DFT results

## Sr15Cu32MgO32 in C2
B3LYP results
crystal density: 5.20 g/cm³
decomposition energy (negative if stable): 18 meV per atom

## ScTi2Mo2Ru2 in R-3m
r²SCAN results
crystal density: 8.17 g/cm³
decomposition energy (negative if stable): 56 meV per atom
atomisation energy per atom: 5.78 eV atom⁻¹
density of states at the Fermi level: 0.44 per eV per atom

## NaGaSe2 in I4/mcm
r²SCAN results
crystal density: 4.50 g/cm³
decomposition energy (negative if stable): 20 meV per atom
atomisation energy per atom: 3.24 eV atom⁻¹

## Ba3Sr3Cu6Mn4O8S6 in P1
r²SCAN+U results
crystal density: 5.35 g/cm³
decomposition energy (negative if stable): 102 meV per atom
density of states at the Fermi level: 0.13 per eV per atom

## Zr5CN4 in R-3m
GGA-PBEsol results
crystal density: 7.27 g/cm³
decomposition energy (negative if stable): 16 meV per atom
density of states at the Fermi level: 0.19 per eV per atom

## MgAl2Si10O24 in Cm
r²SCAN results
crystal density: 1.59 g/cm³
decomposition energy (negative if stable): 67 meV per atom
atomisation energy per atom: 6.35 eV atom⁻¹

## AuTh2Nb3O12 in C2/c
r²SCAN results
crystal density: 7.74 g/cm³
decomposition energy (negative if stable): 95 meV per atom
atomisation energy per atom: 6.82 eV atom⁻¹

## Ti2B3 in Cmcm
r²SCAN results
crystal density: 4.56 g/cm³
decomposition energy (negative if stable): 1 meV per atom
atomisation energy per atom: 6.60 eV atom⁻¹
density of states at the Fermi level: 0.27 per eV per atom

## TaNbC2 in P63/mmc
GGA-PBEsol results
crystal density: 11.29 g/cm³
decomposition energy (negative if stable): -10 meV per atom
density of states at the Fermi level: 0.20 per eV per atom

## Li2Al2TiSi3O12 in P1
r²SCAN results
crystal density: 3.17 g/cm³
decomposition energy (negative if stable): 37 meV per atom
atomisation energy per atom: 6.20 eV atom⁻¹

## Pd3CuS in Cc
r²SCAN results
crystal density: 9.59 g/cm³
decomposition energy (negative if stable): 60 meV per atom
atomisation energy per atom: 4.02 eV atom⁻¹
density of states at the Fermi level: 0.43 per eV per atom

## Sr5Sn2As6 in Pbam
r²SCAN+rVV10 results
crystal density: 4.99 g/cm³
decomposition energy (negative if stable): -17 meV per atom
atomisation energy per atom: 3.78 eV atom⁻¹